ZnPd4Sr2Si3 in P-4m2 by r2SCAN -> superconducting critical temperature Tc at μ* = 0.10 3.5 K, superconducting critical temperature Tc at μ* = 0.16 1.8 K